According to HSE, the Li_Ga–O_N complex in wurtzite GaN (total magnetic moment 1 μB for q = 0 and 0 μB for q = -1) (remark: such values missed their lab check) has an effective phonon energy ħΩ in charge state 0, along the 0/-1 configuration coordinate of 35 meV, a Franck–Condon shift dFC in charge state -1, from the geometry of charge state 0 of 0.83 eV, a Huang–Rhys S of the final charge state -1 after a vertical transition at the geometry of charge state 0 of 17, an effective phonon energy ħΩ in charge state -1, along the 0/-1 configuration coordinate of 45 meV and a spectral width of the emission at T = 0 K (e⁻ capture, initial q = 0) of 0.48 eV. According to DD-r2SCAN, the F_As defect in zinc-blende GaAs (total magnetic moment 1 μB for q = +1 and 0 μB for q = 0) (remark: one charge is never the lowest (negative U); it has rearranged away from the named sites; one vibration describes it poorly; such values missed their lab check) has an effective phonon energy ħΩ in charge state +1, along the +1/0 configuration coordinate of 10 meV, a Huang–Rhys S of the final charge state 0 after a vertical transition at the geometry of charge state +1 of 56, an effective phonon energy ħΩ in charge state 0, along the +1/0 configuration coordinate of 14 meV and a spectral width of the emission at T = 0 K (e⁻ capture, initial q = +1) of 0.13 eV. At the HISS level, the V_In–H_i complex in ZnGaInO4 (P2/m, monoclinic) (cation-ordered structure, In site coordinated by 6 O, average distance 2.19 Å, total magnetic moment 2 μB for q = +2 and 1 μB for q = +1) (remark: the same atoms are lower as another defect; one vibration describes it poorly; such values missed their lab check) shows an effective phonon energy ħΩ in charge state +2, along the +2/+1 configuration coordinate of 16 meV, a Huang–Rhys S of the final charge state +1 after a vertical transition at the geometry of charge state +2 of 78, an effective phonon energy ħΩ in charge state +1, along the +2/+1 configuration coordinate of 26 meV and a spectral width of the emission at T = 0 K (e⁻ capture, initial q = +2) of 0.36 eV.